Computed values

1. Ca₃In₃Sn₂VO₁₄ (P321, No. 150): GGA-PBEsol (remark: doubtful: two programs disagree under PBEsol) refractive index n (λ = 589 nm) 2.411
2. Mg₂Y₃ (P4/mmm, No. 123), under an applied pressure of 6 GPa: r²SCAN (remark: doubtful) refractive index n (λ = 589 nm) 2.978, refractive index n (λ = 193 nm) 1.185